First-principles data

α-WP2, (100)-oriented surface, 3.7 Å film by GGA-PBE → mean distance to the nearest neighbour 2.438 Å, distance between the film's outermost nuclei 1.939 Å, shortest distance between two atoms 2.434 Å